DFT results

Task: estimate the LDA result for AuNCO (R-3) (remark: doubtful: it includes the strain energy of another functional's geometry).
Answer: E_f 0.39 eV/atom